Simulation summary

DSH predicts that NaAlSiTe<sub>4</sub> (I-4, No. 82) has a computed band gap of 2.83 eV.

rSCAN predicts that Zr3InN (Pm-3m) (-2% uniaxial strain along [001]) has a computed band gap of 0.00 eV.